Computed values

Zn2PBr (space group P3m1), sheet, 1 layer by PBE+D3(BJ) (remark: doubtful) -> CBM depth below vacuum 3.85 eV
orthorhombic Sb2Se3 (space group Pnma, No. 62), nanosheet, 1L nanosheet by DFT-LDA -> CBM depth below vacuum 4.70 eV; vs lab value: Sb2Se3 (Pnma): electron affinity 4.15 eV